Computed values

bcc Mo bicrystal with Sb at its Σ3 (110) twist boundary, Γ = 1/0.84 atoms/nm² by DFT-r2SCAN (remark: this method missed its lab check) -> segregation energy from a substitutional site in bulk Mo (negative if bound) (most stable site) -0.20 eV